Calculated properties

We ran rev-vdW-DF2//r²SCAN+rVV10 on the reaction MoO2(acac)2 → C10H13MoO6* + H* (by C-H scission; MoO2(acac)2 = bis(acetylacetonato)dioxomolybdenum) at a full inhibitor layer of bis(dimethylamino)dimethylsilane (bound by SiMe2(NMe2)2 → SiC6H17N2* + ½ H2; 2.0 per nm²) on bare Mo(110) (1.54 nm² cell) (remark: not checked against measurements; the adsorbed precursor is ionized, so this holds only at about one per cell; the inhibitors move aside, over an unknown barrier) and found that its activation energy from the adsorbed state is 1.02 eV. We ran rev-vdW-DF2//r²SCAN+rVV10 on the reaction RuO4 → RuO3* + O* at a full inhibitor layer of HCOOH (bound by HCOOH → CHO2* + ½ H2; 5.6 per nm²) on bare TiN(100) (1.78 nm² cell) (remark: not checked against measurements; its electronic state is in doubt; the adsorbed precursor is ionized, so this holds only at about one per cell) and found that its activation energy from the adsorbed state is 1.02 eV. We ran rev-vdW-DF2//r²SCAN+rVV10 on the reaction MoO2Cl2 → MoO2Cl2* (between the inhibitors) at a full inhibitor layer of trimethoxy(propyl)silane (bound by Si(nPr)(OMe)3 → SiC6H15O3* + ½ H2; 1.9 per nm²) on clean Ru(0001) (1.57 nm² cell) (remark: not checked against measurements; the adsorbed precursor is ionized, so this holds only at about one per cell; the inhibitors move aside, over an unknown barrier; the top may be a constrained point on the way into the layer) and found that its activation energy from the adsorbed state is 0.67 eV. When the reaction SiH2Cl2(g) → SiHCl2* + H* (dissociative adsorption) at two bonded surface atoms (bare Ge and bare Ge) on Si(110) with H termination away from the reaction site (1.25 nm² cell) is calculated with r²SCAN+rVV10 (remark: this method missed its lab check on barriers), the activation barrier relative to the adsorbed state is 0.61 eV, the apparent barrier referenced to separated reactants is 0.22 eV, the reverse barrier height E_b,rev is 2.08 eV and the effective energy barrier (largest climb from any state to any later state on the path) is 0.61 eV. When the reaction O-H* + MoO2Cl2 → O-MoOCl2(OH)* on a-TiO2 (4.1 OH/nm²) (1.46 nm² cell) is calculated with ωB97M-V//r²SCAN+rVV10 (remark: r2SCAN+rVV10 missed its lab check on barriers; a lower path may exist; one patch of a glass that a learned potential made), the activation energy from the adsorbed state is 1.53 eV and the transition-state energy referenced to the reactants at infinite separation is 0.21 eV. When the reaction HfCl4 → HfCl3* + Cl* on a-Ta2O5 (4.7 OH/nm²) (1.27 nm² cell) is calculated with r²SCAN+rVV10 (remark: this method missed its lab check on barriers; an unconfirmed saddle; one patch of a glass that a learned potential made; the slab has a lower form), the activation energy from the adsorbed state is 0.66 eV and the transition-state energy referenced to the reactants at infinite separation is -1.56 eV. We ran RPBE//r²SCAN+rVV10 on the etch step *W + *O → WO(g) (the W is an adatom, and takes O from the terrace) on W(110) with 0.9 O per nm² on its terrace (1.13 nm² cell) (remark: not checked against measurements; a higher saddle may lie on the way) and found that its energy barrier is 1.33 eV and its reverse activation barrier relative to the adsorbed products is 0.52 eV. We ran RPBE//r²SCAN+rVV10 on the reaction Hf-N-H* + WF6 → Hf-N-WF5* + HF (next cycle's ligand exchange; following N-H* + HfCl4 → N-HfCl3* + HCl and then N-HfCl3* + NH3 → N-HfCl2(NH2)* + HCl and then N-HfCl2(NH2)* + NH3 → N-HfCl(NH2)2* + HCl and then N-HfCl(NH2)2* + NH3 → N-Hf(NH2)3* + HCl; the grafted Hf is bonded to one N and two NH2 of the surface) on β-Si3N4(0001) terminated with 6.0 NH2 and 6.0 NH groups per nm² (1.50 nm² cell) (remark: r2SCAN+rVV10 missed its lab check on barriers; other bonds change too) and found that its ΔE‡ (from an intermediate) is 0.66 eV, its apparent barrier referenced to separated reactants is -0.07 eV and its backward barrier from an intermediate is 1.01 eV. We ran r²SCAN+rVV10 on the reaction GaCl3(g) → GaCl2* + Cl* (dissociative adsorption) at two bonded surface atoms (bare Si and bare Si) on Si(110) with H termination away from the reaction site (1.25 nm² cell) (remark: this method missed its lab check on barriers; no saddle was found) and found that its ΔE‡ (from the start of the path) is 0.00 eV. When the reaction In(CH3)3(g) + H* → In(CH3)2* + CH4(g) (exchange with a surface group; the molecule's C atom bonds to the surface group's H atom, and the rest of the molecule stays on the surface) at a surface P atom on H-terminated GaP(001)-(2×2) (one H on each dimer, 1.18 nm² cell) is calculated with r²SCAN+rVV10 (remark: not checked against measurements), the activation barrier relative to the adsorbed state is 0.79 eV, the apparent barrier referenced to separated reactants is -0.16 eV, the E_a,rev (from adsorbed products) is 1.69 eV and the overall activation energy, largest rise from any state to a later one, with desorption included is 0.79 eV. We ran r²SCAN+rVV10 on the reaction O-SiH2(NEt2)* → O-SiH2(NHEt)* + CH2=CH2 (alkene elimination; following O-H* + SiH2(NEt2)2 → O-SiH2(NEt2)* + HNEt2; the grafted Si is bonded to one O of the surface) on a-SiO2 with 4.1 OH/nm² (1.45 nm² cell) (remark: not checked against measurements; one patch of a glass that a learned potential made) and found that its activation energy E_a is 1.95 eV and its E_a,rev (from adsorbed products) is 0.98 eV. We ran HSE06-D3(BJ)//r²SCAN+rVV10 on the etch step *Hf + *OH + HF(g) + NH3(g) → *Hf-F + H2O(g) + NH3(g) (HF turning OH into H2O, with NH3 as the proton's relay) on hydroxylated monoclinic HfO2(-111) bearing 2.3 μ1-OH, 2.3 bridging OH and 2.3 H2O per nm² (1.31 nm² cell) (remark: not checked against measurements; a higher saddle may lie on the way; the saddle covers only a later part of the step) and found that its ΔE‡ relative to the initial state is 0.07 eV and its energy of the TS referenced to the separated reactants is -1.95 eV. We ran r²SCAN+rVV10 on the etch step *In + *OH + HBr(g) → *In-Br + H2O(g) (HBr turning OH into H2O, with its Br going to In; once the site has reacted with 1 HBr) on uncovered amorphous InGaZnO4 surface (1.16 nm² cell) (remark: not checked against measurements; one patch of a glass that a learned potential made; the reference surface relaxed to a lower form) and found that its activation barrier relative to the adsorbed state is 0.40 eV and its energy of the TS referenced to the separated reactants is -0.32 eV. When the reaction Mo(CO)6 → Mo(CO)5* + CO* (dissociative adsorption) on clean Pt(111) (1.07 nm² cell) is calculated with rev-vdW-DF2//r²SCAN+rVV10 (remark: r2SCAN+rVV10 missed its lab check on barriers; its electronic state is in doubt), the activation barrier relative to the adsorbed state is 0.09 eV, the apparent barrier referenced to separated reactants is -2.16 eV and the reverse barrier height E_b,rev is 0.97 eV. We ran HSE06-D3(BJ)//r²SCAN+rVV10 on the reaction O-H* + MoF6 → O-MoF5* + HF on OH-terminated 4H-SiC(0001) (one OH per surface Si atom) (0.98 nm² cell) (remark: r2SCAN+rVV10 missed its lab check on barriers; a higher saddle may lie on the way; an electron probably moves on adsorption; its electronic state is in doubt; on the hexagonally stacked one of this polytype's two terraces) and found that its activation energy from the adsorbed state is 0.18 eV. When the reaction Si-Si + H2O → Si-OH + H-Si of one molecule with one Si-Si bond in H12Si108 model of a-Si:H with 10% H (at one 2.34 Å bond picked as typical, with the attacked Si bonded to 4 Si, and the leaving Si to 4 Si at angles of 106°, 106° and 109° to the bond) is calculated with rev-vdW-DF2 on r²SCAN+rVV10 geometries (remark: barely checked against measurements; a learned potential made the glass; other bonds change too; probably about 0.2 eV too low, to judge by coupled cluster on molecules; the highest of 2 saddles; a higher saddle may lie on the way), the barrier height from the molecule's lowest-energy configuration adjacent to the bond is 0.81 eV. We ran ωB97M-V//r²SCAN+rVV10 on the ligand transfer F* + AlCl(CH3)2 → Cl* + AlF(CH3)2, which hands Cl to a top Al atom (originally bonded to 3 O and 3 F; already with 1 Cl in place of as many F) on fluorinated α-Al2O3(0001) with 15.3 F/nm² (1.37 nm² cell) (remark: r2SCAN+rVV10 missed its lab check on barriers; a lower path may exist; a surface atom is also pulled from its site) and found that its activation barrier relative to the adsorbed state is 1.33 eV, its energy of the TS referenced to the separated reactants is 0.89 eV and its backward barrier from an intermediate is 0.56 eV.